Simulation summary

near-interface C_O plus H in an a-Al2O3/a-In3GaZn2O8 stack, 0.3 Å into the amorphous Al2O3 from interface 1; r2SCAN meta-GGA (remark: one site in one model; a metastable level in HSE06; the glass itself may hold the carrier; the same calculation in HSE06 missed its lab check); 0/-1 trap level above the valence band edge of amorphous In3GaZn2O8: 0.96 eV
a-InGaZnO (In:Ga:Zn = 2:1:3), O atom (neighbours Ga at 1.84 Å (which has 4 O), In at 2.01 Å (4 O), In at 2.31 Å (6 O)), defect-free, quenched sample 6; LAK ΔSCF on r2SCAN geometries (remark: not checked against measurements; a learned potential made the glass); O 1s XPS binding energy shift vs. the mean over O atoms in the defect-free film: 0.15 eV
silicon (100)-(2×1) with a single chlorine on each dimer atom, etch step (*Si)2(*SiCl)SiCl + Cl(g) → (*Si)(*SiCl)SiCl2 + *Si• (Cl• breaking the Si-Si back bond; biaxially strained by -2%), 1.14 nm² cell; HSE06-D3(BJ)//r2SCAN+rVV10 (remark: not checked against measurements; its electronic state is in doubt; the radical is already chemically bound; without the halogen atom's spin-orbit coupling); adsorption energy E_ads prior to reaction, with negative values for exothermic adsorption: -1.04 eV
a-InGaZnO (In:Ga:Zn = 4:1:1), O atom (bonded to 2 In and 1 Ga; 3.08 Å from the defect) at an O vacancy holding one H (charge +1; as H on metal; the missing O was bonded to 3 In; nearest metals In at 2.1 Å, In at 2.3 Å, In at 2.5 Å, In at 3.1 Å and In at 3.2 Å); r2SCAN meta-GGA (remark: not checked against measurements; a learned potential made the glass; without the cell's charged background, about 0.2 eV higher per unit of positive charge; with the core hole its sign may differ); initial-state ΔBE(O 1s) vs. the O mean in the defect-free film: 0.00 eV; change in the atom's initial-state O 1s binding energy on introducing the defect: 0.18 eV
Zr in place of one Co atom 1.9 Å below the ferromagnetic Co(0001) surface; rev-vdW-DF2 (remark: this method missed its lab check on pure metals); substitution energy of Zr for Co relative to solid Zr and ferromagnetic bulk Co: 0.20 eV; segregation energy relative to the equivalent site 4.0 Å below the surface (negative if this site is favored): -0.09 eV
Al2O3/GaN(0001) interface, N atom (bonded to 3 Ga at 1.84 Å; 2.3 Å from the defect's centre; 6.4 Å into the GaN from the interface at the N face (000-1) of GaN) at a Ga vacancy (charge -3; 4.2 Å into the GaN from the interface at the N face (000-1) of GaN) in a stack; HSE06 ΔSCF (remark: atoms' shifts narrowly missed their lab check; one small model of the interface; the glass has partly ordered); ΔE_B(N 1s) relative to the same atom in the defect-free system: -2.49 eV
gas-phase reaction Hf(MeCp)2(CH3)2 + cyclo[OSiH2OSiH2OSiH2] → Hf(OSiH2OSiH2OSiH2(cyclo[C(CH3)CHCHCHCH]))(MeCp)(CH3)2, second reactant: a molecular model of a siloxane ring of three Si; surface modeled: silica; ωB97M-V//ωB97X-D3(BJ) (remark: not checked against measurements; another of the model's groups binds in the highest saddle, which may lie too low); enthalpy barrier at 298 K with respect to the free reactants on the singlet potential energy surface: 179.8 kJ/mol
a 6-layer stack of BN in Ab Ca Bc Ca Ab Bc stacking, sites lettered from the bottom, anions in capitals; DFT-LDA (remark: not checked against measurements; the LDA lacks long-range dispersion); interlayer adhesion energy per interface: 10.28 meV Å⁻²